When monoclinic Hf₂TeOH₂Br₂ (No. 6) is calculated with evGW0@PBEsol, the calculated Eg^dir is 2.410 eV and the median of the energy distribution of optical transitions is 6.696 eV.
When monoclinic MnNi₂ (No. 11) is calculated with DFT-PBEsol, the incompressibility is 191 GPa.
We ran DFT (r2SCAN) on tetragonal Ba₂CaRuSe₆ (No. 87) (ε_biax = +2.4% in the (001) plane) and found that its cell volume per atom is 28.6 Å³/atom.
When ScSeF (Pmmn) is calculated with SevenNet-l3i5+D3(BJ) (machine-learned potential), the cell volume per atom is 19.5 Å³/atom.